- B2 PdAl (space group Pm-3m): DFT-r2SCAN wavelength of the dip in reflectivity 500 nm, reflectance at the dip minimum 15 %
- YLa<sub>3</sub>Sb<sub>2</sub> (space group Immm, no. 71): r2SCAN+rVV10 wavelength of the dip in reflectivity 410 nm, reflectance at the dip minimum 37 %
- Ba2In (space group I4/mmm): DFT-r2SCAN wavelength of the dip in reflectivity 400 nm, reflectance at the dip minimum 36 %
- Al<sub>2</sub>Zn<sub>7</sub>Mg<sub>3</sub> (space group R-3m, no. 166): DFT-r2SCAN wavelength of the dip in reflectivity 560 nm, reflectance at the dip minimum 77 %
- Pt<sub>2</sub>LaSi<sub>3</sub> (space group I4/mmm, no. 139): DFT-r2SCAN wavelength of the dip in reflectivity 510 nm, reflectance at the dip minimum 40 %
- PdZr<sub>2</sub>H<sub>2</sub> (space group I4/mmm, no. 139): DFT-r2SCAN wavelength of the dip in reflectivity 490 nm, reflectance at the dip minimum 32 %
- TiNiSn (space group Pnma): DFT-r2SCAN wavelength of the dip in reflectivity 480 nm, reflectance at the dip minimum 43 %
- Au<sub>4</sub>Ca<sub>3</sub>Sr (space group P4/mmm, no. 123): DFT-r2SCAN wavelength of the dip in reflectivity 500 nm, reflectance at the dip minimum 29 %